Task: estimate the DFT (LDA) result for GeC (P-6m2) (-3% biaxial strain in the (0001) plane).
Answer: strain energy per atom 38.25 meV/atom and mean in-plane stress (negative in compression) -17.45 GPa

Q: What does r2SCAN-L give for KRbLi2Cd2O4 (Cm)?
A: The CBM effective mass is 0.32 m0.